Simulation summary

DFT-r2SCAN run on Y2ScInC (P4/mmm) finished: interband imaginary permittivity ε″ at 3 eV = 14, interband imaginary permittivity ε″ at 5 eV = 7.2